Ni2AgGa2 (P-3m1, No. 164)
functional: LDA
formation energy: -0.18 eV atom⁻¹

Hf2Nb4CN5 (P3m1, No. 156)
functional: GGA-PBEsol
second-order elastic constant C33: 459.0 GPa
second-order elastic constant C44: 219.5 GPa
isotropic Poisson ratio (VRH): 0.276
longitudinal sound speed in the polycrystalline material: 7.118 km/s
vt (polycrystal): 3.958 km/s
elastic Debye temperature θD: 591.5 K